Compound & Case & Functional & Remark & Result \\
\hline
amorphous HfO$_2$ film surface with an areal OH density of 6.7/nm² & reaction O-H* + HfCp(OMe)3 → O-Hf(OMe)3* + CpH (HfCp(OMe)3 = (cyclopentadienyl)trimethoxohafnium) at a full inhibitor layer of butanethiol (bound by BuSH + OH* → C4H9S* + H2O; 3.3 per nm²), less one molecule per cell,, 1.19 nm² cell & HSE06-D3(BJ)//r²SCAN+rVV10 & not checked against measurements; one patch of a glass that a learned potential made & transition-state energy (relative to the separated reactants) -0.19 eV; activation barrier (from the adsorbed state) 1.34 eV; shift of the transition-state energy by the inhibitor (inhibited less uninhibited surface, each at its best site) 1.41 eV; reaction energy (from the separated reactants to the adsorbed products) -1.06 eV; reaction energy (from the separated reactants to the separated products) -0.68 eV \\
W (110), bare & reaction SiH(NMe2)3 → SiH(NMe2)2* + NMe2* (SiH(NMe2)3 = tris(dimethylamino)silane) at a full inhibitor layer of (dimethylamino)trimethylsilane (bound by SiMe3(NMe2) → SiC5H14N* + ½ H2; 2.0 per nm²), 1.48 nm² cell & r²SCAN+rVV10 & not checked against measurements; other bonds change too; the inhibitors move aside, over an unknown barrier; the top may be a constrained point on the way into the layer & transition-state energy (relative to the separated reactants) 0.76 eV \\
hydroxylated hexagonal La$_2$O$_3$(0001) slab with a surface OH concentration of 10.0 nm⁻² & reaction O-H* + Ru(EtCp)2 → O-Ru(EtCp)* + EtCpH (Ru(EtCp)2 = bis(ethylcyclopentadienyl)ruthenium) at a full inhibitor layer of butanethiol (bound by BuSH + OH* → C4H9S* + H2O; 5.8 per nm²), 1.20 nm² cell & optB88-vdW//r²SCAN+rVV10 & not checked against measurements; from a constrained structure, not a true saddle; the slab has a lower form; the surface has many forms, and lower ones may exist & transition-state energy (relative to the separated reactants) 11.97 eV; shift of the transition-state energy by the inhibitor (inhibited less uninhibited surface, each at its best site) 10.89 eV \\
bare TiN(100) surface & reaction C8H17S* + H2 → OctSH + H* at a full inhibitor layer of 1-octanethiol (bound by OctSH → C8H17S* + ½ H2; 5.6 per nm²), 1.78 nm² cell & r²SCAN+rVV10 & this method missed its lab check on layers' densities and losses; a higher saddle may lie on the way & transition-state energy (relative to the separated reactants) 1.07 eV; largest barrier from a minimum on the path itself 0.56 eV \\
a-Si$_3$N$_4$ with an areal density of 4.3 per nm² for NH$_2$ and 4.3 per nm² for NH & reaction N-H* + MoO2Cl2 → N-MoO2Cl* + HCl at a full inhibitor layer of octylphosphonic acid (bound by OctPO3H2 + NH2* → PC8H18O3* + NH3; 4.3 per nm²), less one molecule per cell,, 1.16 nm² cell & HSE06-D3(BJ)//r²SCAN+rVV10 & not checked against measurements; an unconfirmed saddle; its edge-sharing tetrahedra may be unusually reactive; one patch of a glass that a learned potential made; the reference layer relaxed to a lower form; the slab has a lower form & transition-state energy (relative to the separated reactants) 0.64 eV; activation barrier (from the adsorbed state) 1.25 eV \\
Cu (111), bare & reaction [C4H9S]* + Ru(C6H6)(chd) → [C4H9S]Ru(C6H6)* + chd (Ru(C6H6)(chd) = (benzene)(1,3-cyclohexadiene)ruthenium) at a full inhibitor layer of butanethiol (bound by BuSH → C4H9S* + ½ H2; 6.1 per nm²), 1.48 nm² cell & rev-vdW-DF2//r²SCAN+rVV10 & not checked against measurements; from a constrained structure, not a true saddle & transition-state energy (relative to the separated reactants) 7.82 eV; activation barrier (from the adsorbed state) 8.17 eV \\
bare Pt(111) & reaction Ru(EtCp)(dmpd) → Ru(EtCp)* + dmpd* (Ru(EtCp)(dmpd) = (2,4-dimethylpentadienyl)(ethylcyclopentadienyl)ruthenium), 1.07 nm² cell & r²SCAN+rVV10 & this method missed its lab check on barriers; a higher saddle may lie on the way; crowded by its periodic images; its electronic state is in doubt; the saddle may be that of another motion & transition-state energy (relative to the separated reactants) -1.71 eV \\
wurtzite CoO(0001) with 5.7 bridging OH per nm² (a model of cobalt's native oxide) & reaction O-H* + Hf(NMe2)4 → O-Hf(NMe2)3* + HNMe2 (Hf(NMe2)4 = tetrakis(dimethylamido)hafnium) at a full inhibitor layer of 3-hexyne (bound by hexyne + H* → C6H11*; 2.8 per nm²), less one molecule per cell,, 1.40 nm² cell & rev-vdW-DF2//r²SCAN+rVV10 & not checked against measurements; the top may be a constrained point on the way into the layer; this method nearly closes the oxide's gap & transition-state energy (relative to the separated reactants) -0.04 eV \\
Ru (0001), bare & reaction [C6H6N]* + Hf(MeCp)2Me2 → Me* + [C6H6N]Hf(MeCp)2Me* (Hf(MeCp)2Me2 = dimethylbis(methylcyclopentadienyl)hafnium) at a full inhibitor layer of aniline (bound by aniline → C6H6N* + ½ H2; 1.9 per nm²), 1.57 nm² cell & rev-vdW-DF2//r²SCAN+rVV10 & not checked against measurements; an unconfirmed saddle & transition-state energy (relative to the separated reactants) -0.37 eV; activation barrier (from the adsorbed state) 0.46 eV \\
amorphous SiO$_2$ film surface with an areal OH density of 4.1/nm² & reaction O-H* + Co(iPr-amd)2 → O-Co(iPr-amd)* + HiPr-amd (Co(iPr-amd)2 = bis(N,N'-diisopropylacetamidinato)cobalt) at a full inhibitor layer of (dimethylamino)trimethylsilane (bound by SiMe3(NMe2) + H* → SiC3H9* + C2H7N; 2.8 per nm²), less one molecule per cell,, 1.45 nm² cell & r²SCAN+rVV10 & not checked against measurements; one patch of a glass that a learned potential made; the slab has a lower form & transition-state energy (relative to the separated reactants) -0.44 eV; activation barrier (from the adsorbed state) 0.38 eV; shift of the transition-state energy by the inhibitor (inhibited less uninhibited surface, each at its best site) 0.56 eV; reaction energy (from the separated reactants to the adsorbed products) -1.20 eV; reaction energy (from the separated reactants to the separated products) -0.01 eV \\
amorphous WO$_3$ slab with a surface OH density of 4.1 per nm², modeling the native oxide on tungsten & reaction O-H* + Hf(NMe2)4 → O-Hf(NMe2)3* + HNMe2 (Hf(NMe2)4 = tetrakis(dimethylamido)hafnium) at a full inhibitor layer of butylphosphonic acid (bound by BuPO3H2 + OH* → PC4H10O3* + H2O; 1.4 per nm²), less one molecule per cell,, 1.46 nm² cell & rev-vdW-DF2//r²SCAN+rVV10 & not checked against measurements; from a constrained structure, not a true saddle; may be too low, as electrons probably enter the slab's coarsely sampled conduction band; one patch of a glass that a learned potential made; the true top may be higher & transition-state energy (relative to the separated reactants) -0.64 eV; shift of the transition-state energy by the inhibitor (inhibited less uninhibited surface, each at its best site) 0.46 eV \\
amorphous MoO$_3$, OH coverage 4.1 nm⁻² (native MoOx model) & reaction Ru(EtCp)2 → C14H17Ru* + H* (by C-H scission; Ru(EtCp)2 = bis(ethylcyclopentadienyl)ruthenium) at a full inhibitor layer of bis(dimethylamino)dimethylsilane (bound by SiMe2(NMe2)2 + H* → SiC4H12N* + C2H7N; 2.0 per nm²), 1.46 nm² cell & optB88-vdW//r²SCAN+rVV10 & not checked against measurements; a structure isn't fully relaxed; from a constrained structure, not a true saddle; one patch of a glass that a learned potential made & transition-state energy (relative to the separated reactants) 0.80 eV; activation barrier (from the adsorbed state) 1.80 eV; shift of the transition-state energy by the inhibitor (inhibited less uninhibited surface, each at its best site) 0.92 eV \\
hydroxylated rutile SnO2(110), with 4.7 terminal OH and 4.7 bridging OH per nm² & reaction Ru(tmm)(CO)3 → Ru(tmm)(CO)2* + CO (Ru(tmm)(CO)3 = tricarbonyl(trimethylenemethane)ruthenium) at a full inhibitor layer of (dimethylamino)trimethylsilane (bound by SiMe3(NMe2) + H* → SiC3H9* + C2H7N; 2.3 per nm²), 1.29 nm² cell & r²SCAN+rVV10 & not checked against measurements; from a constrained structure, not a true saddle; sensitive to the slab's thickness & transition-state energy (relative to the separated reactants) 4.21 eV; activation barrier (from the adsorbed state) 4.61 eV; shift of the transition-state energy by the inhibitor (inhibited less uninhibited surface, each at its best site) 3.11 eV \\
bare NiAl(110) surface & reaction Hf(NMe2)4 → C8H23HfN4* + H* (by C-H scission; Hf(NMe2)4 = tetrakis(dimethylamido)hafnium) at a full inhibitor layer of butanethiol (bound by BuSH → C4H9S* + ½ H2; 6.5 per nm²), less one molecule per cell,, 0.92 nm² cell & r²SCAN+rVV10 & not checked against measurements; a lower path may exist; a surface atom is drawn up, over an unknown barrier; from a constrained structure, not a true saddle; the reference layer relaxed to a lower form & transition-state energy (relative to the separated reactants) 3.95 eV; activation barrier (from the adsorbed state) 4.80 eV; shift of the transition-state energy by the inhibitor (inhibited less uninhibited surface, each at its best site) 5.44 eV \\
0.50 ML O/Mo(110) in the (2×1) phase (3-fold hollow sites) & reaction MoO2Cl2 → MoOCl2* + O*, 1.12 nm² cell & r²SCAN+rVV10 & this method missed its lab check on barriers; a higher saddle may lie on the way & transition-state energy (relative to the separated reactants) -2.19 eV \\
hydroxylated monoclinic ZrO2(-111), with 4.5 bridging OH per nm² & reaction O-H* + MoO2Cl2 → O-MoO2Cl* + HCl at a full inhibitor layer of butanethiol (bound by BuSH + OH* → C4H9S* + H2O; 3.0 per nm²), 1.33 nm² cell & rev-vdW-DF2//r²SCAN+rVV10 & not checked against measurements; from a constrained structure, not a true saddle; the products lie above the transition state & transition-state energy (relative to the separated reactants) -0.76 eV; shift of the transition-state energy by the inhibitor (inhibited less uninhibited surface, each at its best site) 0.96 eV \\
amorphous Al$_2$O$_3$ film surface with an areal OH density of 7.2/nm² & reaction [C8H18O3P]* + Mo(CO)6 → [C8H18O3P]Mo(CO)5* + CO at a full inhibitor layer of octylphosphonic acid (bound by OctPO3H2 → OctPO3H2*; 4.5 per nm²), less one molecule per cell,, 1.11 nm² cell & ωB97M-V//r²SCAN+rVV10 & not checked against measurements; one patch of a glass that a learned potential made; the reference layer relaxed to a lower form; the slab has a lower form & transition-state energy (relative to the separated reactants) 0.89 eV; activation barrier (from the adsorbed state) 1.58 eV; reaction energy (from the separated reactants to the adsorbed products) 0.67 eV; reaction energy (from the separated reactants to the separated products) 0.04 eV \\
pristine Si–Co–Si trilayer-terminated CoSi$_2$(111) & reaction [C4H9S]* + MoCl5 → Cl* + [C4H9S]MoCl4 at a full inhibitor layer of butanethiol (bound by BuSH → C4H9S* + H*; 3.6 per nm²), 1.10 nm² cell & rev-vdW-DF2//r²SCAN+rVV10 & not checked against measurements & transition-state energy (relative to the separated reactants) 0.40 eV \\
disordered RuO2 layer on Ru(0001), with 3.8 OH per nm² (a model of ruthenium's native oxide) & reaction O-H* + Hf(NMe2)4 → O-Hf(NMe2)3* + HNMe2 (Hf(NMe2)4 = tetrakis(dimethylamido)hafnium) at a full inhibitor layer of 3-hexyne (bound by hexyne → C6H10*; 0.6 per nm²), 1.57 nm² cell & optB88-vdW//r²SCAN+rVV10 & not checked against measurements; an unconfirmed saddle; its electronic state is in doubt; one patch of a glass that a learned potential made & transition-state energy (relative to the separated reactants) -2.43 eV; activation barrier (from the adsorbed state) 0.60 eV; shift of the transition-state energy by the inhibitor (inhibited less uninhibited surface, each at its best site) 0.79 eV \\
AlN(0001), with NH2 on three in four of the top Al atoms and NH3 on the rest, carrying the product of N-H* + MoOF4 → N-MoOF3* + HF & reaction MoOF3* + H2 → MoHF3(OH)*, 1.00 nm² cell & ωB97M-V//r²SCAN+rVV10 & not checked against measurements; the polar slab has an unscreened field; the precursor's own reaction is doubtful; the reference surface relaxed to a lower form & transition-state energy (relative to the separated reactants) 1.87 eV; reaction energy (from the separated reactants to the adsorbed products) 0.61 eV \\
bare C54-TiSi2(001) & reaction Hf(MeCp)2Me2 → Hf(MeCp)2Me* + Me* (Hf(MeCp)2Me2 = dimethylbis(methylcyclopentadienyl)hafnium), 1.57 nm² cell & optB88-vdW//r²SCAN+rVV10 & r2SCAN+rVV10 missed its lab check on barriers; its electronic state is in doubt; the saddle may be that of another motion; the slab has a lower form & transition-state energy (relative to the separated reactants) -1.18 eV \\
Si0.5Ge0.5(100)-(2×1), with one Cl on each dimer atom & reaction Cl* + SiH3Cl → H* + SiH2Cl2, 1.22 nm² cell & ωB97M-V//r²SCAN+rVV10 with a CCSD(T) cluster correction & r2SCAN+rVV10 missed its lab check on barriers; one random arrangement of the alloy & transition-state energy (relative to the separated reactants) 1.38 eV \\
Ta (110), bare & reaction MoCl5 → MoCl4* + Cl* at a full inhibitor layer of aniline (bound by aniline → C6H6N* + ½ H2; 2.4 per nm²), less one molecule per cell,, 1.23 nm² cell & rev-vdW-DF2//r²SCAN+rVV10 & not checked against measurements; its electronic state is in doubt & transition-state energy (relative to the separated reactants) -6.29 eV; activation barrier (from the adsorbed state) 0.33 eV; reaction energy (from the separated reactants to the adsorbed products) -6.47 eV \\
bare cubic TaN(100), distorted & reaction Ru(EtCp)(NC4H4) → Ru(NC4H4)* + EtCp* (Ru(EtCp)(NC4H4) = (ethylcyclopentadienyl)(pyrrolyl)ruthenium), 1.54 nm² cell & optB88-vdW//r²SCAN+rVV10 & r2SCAN+rVV10 missed its lab check on barriers; a higher saddle may lie on the way; a structure isn't fully relaxed; crowded by its periodic images; its electronic state is in doubt; the ideal slab's distortion is peculiar to this cell & transition-state energy (relative to the separated reactants) -1.85 eV \\